DFT results

With r²SCAN+rVV10, we obtain for a shorted capacitor of tetragonal (P4mm) PbTiO3 (001) between NbO2-ended SrNbO3(001) electrodes (17 cation planes thick, ending in PbO, cubic perovskite SrNbO3 strained to fit the film, started as one domain, polarity named as it started, planes counted from the interface that the polarization points away from) (remark: not checked against measurements; the film split into two opposed domains, so its polarization and field are only means; the relaxation didn't fully converge) a layer-resolved density of states at E$_F$ for cation layer 13 of 0.016 per eV per cation, a layer-resolved density of states at E$_F$ for cation layer 14 of 0.85 per eV per cation, a layer-resolved density of states at E$_F$ for cation layer 15 of 0.0089 per eV per cation, a layer-resolved density of states at E$_F$ for cation layer 16 of 0.51 per eV per cation and a layer-resolved density of states at E$_F$ for cation layer 17 of 0.0069 per eV per cation.